DFT results

According to r2SCAN, copper on Sc sites in the Al3Sc(111) / N-terminated TiN(111) coincidence interface (most stable site, one solute atom per 0.87 nm², matched at 1:4 surface cells, rotated by 0°, TiN strained by -3.4% and -3.4%) (remark: an idealized interface, with no sites tried inside the TiN) has a shortest Cu-Al distance from the solute of 2.60 Å, a shortest Cu-N distance from the solute of 3.50 Å, a Bader charge of solute Cu of -0.98 e and a V_Vor(Cu solute) of 16.1 Å³.
According to r2SCAN, the Σ3 (111)[1-10] symmetric tilt CSL boundary in CsCl-type RhAl with Rh substituted by Cu (most stable site, one solute atom per 0.61 nm²) has a shortest Cu-Al distance from the solute of 2.52 Å, a shortest Cu-Rh distance from the solute of 2.60 Å and a V_Vor(Cu solute) of 14.7 Å³.